DFT results

formula, symmetry, case, functional, theoretical band-gap energy [eV], observed
monoclinic ClHfS2Tl, P2_1/m, "uniaxial [010] strain of +3%, laterally clamped", evGW@r²SCAN, 3.1, -
8H-carborundum, -, +3% axial strain in the [0001] direction, vdW-DF-cx, 1.6, "unstrained SiC (8H, P63mc): band gap 2.86 eV (indirect, exciton gap)"
monoclinic Ba4LuO10Y3, Cm, -, DSH+SOC, 5.6, -
cubic NbSb, P2_13, -, HSE06, 0.0, -